DFT results

Formula, Space group, Case, Functional, Result
cubic Zr3TiO8, P-43m, -, PBEsol, lowest optical phonon at the zone centre (negative if imaginary) 141.6 cm⁻¹; mean electronic relative permittivity 5.851; long-wavelength refractive index (mean over directions) 2.419; birefringence (extraordinary less ordinary index) 0.000
monoclinic K2CoF2Br2, C2/m, -, MACE-MPA-0 (machine-learned potential), lowest optical phonon at the zone centre (negative if imaginary) -41.08 cm⁻¹
cristobalite-type boron arsenate, -, ε_biax = +1.2% in the (110) plane, PBEsol, lowest optical phonon at the zone centre (negative if imaginary) 194.7 cm⁻¹; mean lattice thermal conductivity at 300 K 35.74 W/(m K); lattice thermal conductivity across the c axis at 300 K 37.04 W/(m K); lattice thermal conductivity along the c axis at 300 K 33.13 W/(m K); mean lattice thermal conductivity at 300 K with a single isotope of each element 35.82 W/(m K)
tetragonal YAg2Zn2, I4/mmm, ε_biax = +2.4% in the (110) plane, r2SCAN, lowest optical phonon at the zone centre (negative if imaginary) 84.93 cm⁻¹
tetragonal LaSbO4 (lanthanum orthoantimonate), I41/a, -, HSE06, lowest optical phonon at the zone centre (negative if imaginary) 88.34 cm⁻¹
trigonal GeSi5, P3m1, P = 0.5 GPa, PBEsol, lowest optical phonon at the zone centre (negative if imaginary) 83.22 cm⁻¹; mean lattice thermal conductivity at 300 K 59.62 W/(m K); lattice thermal conductivity across the c axis at 300 K 66.32 W/(m K); lattice thermal conductivity along the c axis at 300 K 46.21 W/(m K); mean lattice thermal conductivity at 300 K with a single isotope of each element 66.17 W/(m K)
trigonal Sc2GaAlN4, P3m1, -, PET-OMAD-S (machine-learned potential), lowest optical phonon at the zone centre (negative if imaginary) 103.2 cm⁻¹
CdGa2Se4, P-42m, -, r2SCAN, lowest optical phonon at the zone centre (negative if imaginary) 59.63 cm⁻¹
Ni7Al, I4/mmm, -, EAM (force field), lowest optical phonon at the zone centre (negative if imaginary) 159.5 cm⁻¹
rhombohedral Nb2V2C3, R3m, -, PET-OMAD-S (machine-learned potential), lowest optical phonon at the zone centre (negative if imaginary) 72.33 cm⁻¹
orthorhombic ZrSi3CGe3, Amm2, -, PET-OMAD-S (machine-learned potential), lowest optical phonon at the zone centre (negative if imaginary) -75.05 cm⁻¹
GaAlPSb, Pmm2, -, r2SCAN, lowest optical phonon at the zone centre (negative if imaginary) 83.65 cm⁻¹; mean lattice thermal conductivity at 300 K 30.56 W/(m K); mean lattice thermal conductivity at 300 K with a single isotope of each element 31.47 W/(m K)
trigonal SrMg2P2, P-3m1, -, r2SCAN, lowest optical phonon at the zone centre (negative if imaginary) 129.8 cm⁻¹; mean lattice thermal conductivity at 300 K 7.644 W/(m K); lattice thermal conductivity across the c axis at 300 K 8.321 W/(m K); lattice thermal conductivity along the c axis at 300 K 6.291 W/(m K); mean lattice thermal conductivity at 300 K with a single isotope of each element 7.758 W/(m K)
Lu4Au3Li, P4/mmm, on the lattice of Y4Au3Li, r2SCAN, lowest optical phonon at the zone centre (negative if imaginary) 27.99 cm⁻¹
tetragonal HfZr2Al, I4/mmm, -, PBEsol, lowest optical phonon at the zone centre (negative if imaginary) 134.0 cm⁻¹; resistivity from phonons at 300 K (in the basal plane) 32.01 μΩ cm; resistivity from phonons at 300 K (along c) 80.55 μΩ cm; electron-phonon coupling constant λ 0.568; electrons' mean free path at 300 K 3.346 nm
cubic ScHfRuCo, F-43m, -, HSE06, lowest optical phonon at the zone centre (negative if imaginary) 168.3 cm⁻¹